{"formula": "gas-phase reaction e + Mn(SiH3)(CO)4 → SiH3⁺ + Mn(CO)4 + 2e", "xc": "PBE0-D3(BJ)//ωB97X-D3(BJ)", "remark": "not checked against measurements; a ground state's spin is unsure", "thermochemical threshold energy at 0 K [eV]": 10.63}
{"formula": "gas-phase dissociative electron attachment e⁻ + Hf(NMe2)3(NSi2H6) → Hf(NMe2)2(NSi2H6) + NMe2⁻", "xc": "ωB97M-V//ωB97X-D3(BJ)", "remark": "not checked against measurements", "thermochemical threshold energy at 0 K [eV]": 3.72}
{"formula": "gas-phase dissociative electron attachment e⁻ + SbH2(NEt2) → SbH2 + NEt2⁻", "xc": "ωB97M-V//ωB97X-D3(BJ)", "remark": "not checked against measurements", "thermochemical threshold energy at 0 K [eV]": 1.30}
{"formula": "gas-phase dissociative electron attachment e⁻ + AsH(NEtMe)2 → As(NEtMe)2⁻ + H", "xc": "r²SCAN-D4//ωB97X-D3(BJ)", "remark": "not checked against measurements", "thermochemical threshold energy at 0 K [eV]": 1.96}
{"formula": "gas-phase ion-pair formation e⁻ + W(CO)4(thf) → W(CO)3(thf)⁻ + CO⁺ + e⁻", "case": "thf: tetrahydrofuran", "xc": "PBE0-D3(BJ)//ωB97X-D3(BJ)", "remark": "not checked against measurements", "thermochemical threshold energy at 0 K [eV]": 15.09}
{"formula": "the gas-phase dissociative electron attachment e⁻ + P(NH2)(NHtBu)2 → P(NHtBu)2 + NH2⁻", "xc": "r²SCAN-D4//ωB97X-D3(BJ)", "remark": "not checked against measurements", "thermochemical threshold energy at 0 K [eV]": 2.62}
{"formula": "gas-phase dissociative ionization e⁻ + SbH(iPr)2 → Sb(iPr)2 + H⁺ + 2 e⁻", "xc": "r²SCAN-D4//ωB97X-D3(BJ)", "remark": "not checked against measurements", "thermochemical threshold energy at 0 K [eV]": 16.36}
{"formula": "gas-phase electron-impact process Ru(CO)4·py + e⁻ → Ru(CO)4 + py⁺ + 2 e⁻", "case": "py: pyridine", "xc": "PBE0-D3(BJ)//ωB97X-D3(BJ)", "remark": "not checked against measurements", "thermochemical threshold energy at 0 K [eV]": 10.00}
{"formula": "the gas-phase ion-pair formation e⁻ + Co(CO)3(NO) → Co(CO)3⁺ + NO⁻ + e⁻", "xc": "CCSD(T)//ωB97X-D3(BJ)", "remark": "not checked against measurements; some of this molecule's thresholds have a large triples correction", "thermochemical threshold energy at 0 K [eV]": 9.56}
{"formula": "gas-phase dissociative ionization e⁻ + SePhCl → SeCl + Ph⁺ + 2 e⁻", "xc": "r²SCAN-D4//ωB97X-D3(BJ)", "remark": "not checked against measurements", "thermochemical threshold energy at 0 K [eV]": 11.15}
{"formula": "gas-phase ion-pair formation e⁻ + AsH(NEtMe)2 → As(NEtMe)2⁺ + H⁻ + e⁻", "xc": "ωB97M-V//ωB97X-D3(BJ)", "remark": "not checked against measurements", "thermochemical threshold energy at 0 K [eV]": 7.81}
{"formula": "gas-phase dissociative ionization e⁻ + Ti(NMe2)(OH) → Ti(OH) + NMe2⁺ (rearranged) + 2 e⁻", "xc": "ωB97M-V//ωB97X-D3(BJ)", "remark": "not checked against measurements; a ground state's spin is unsure", "thermochemical threshold energy at 0 K [eV]": 9.29}
{"formula": "gas-phase dissociative ionization e⁻ + VEt3(OH) → VEt3 + OH⁺ + 2 e⁻", "xc": "PBE0-D3(BJ)//ωB97X-D3(BJ)", "remark": "not checked against measurements", "thermochemical threshold energy at 0 K [eV]": 17.19}
{"formula": "gas-phase dissociative ionization e⁻ + Sb(SiMe3)Cl2 → Sb(SiMe3)Cl + Cl⁺ + 2 e⁻", "xc": "PBE0-D3(BJ)//ωB97X-D3(BJ)", "remark": "not checked against measurements", "thermochemical threshold energy at 0 K [eV]": 16.33}
{"formula": "gas-phase ion-pair formation e⁻ + MgPhCl → MgPh⁺ + Cl⁻ + e⁻", "xc": "PBE0-D3(BJ)//ωB97X-D3(BJ)", "remark": "not checked against measurements", "thermochemical threshold energy at 0 K [eV]": 7.83}
{"formula": "gas-phase ion-pair formation e⁻ + Y(NH2)(OiPr)2 → Y(OiPr)2⁺ + NH2⁻ + e⁻", "xc": "ωB97M-V//ωB97X-D3(BJ)", "remark": "not checked against measurements", "thermochemical threshold energy at 0 K [eV]": 8.72}